Simulation summary

According to PBE+D3(BJ), the (111) surface plane of cuprite-type Ag2O (5.4 Å thick film) has a calculated E_g of 0.73 eV. Experiment gives bulk Ag2O (Pn-3m) a band gap of 1.2 eV (approximate value).
At the HSE06@PBE level, Ga2O3 (Pbcn) shows a calculated E_g of 3.71 eV. Experiment gives Ga2O3 (β, C2/m) a band gap of 4.8 eV (298 K).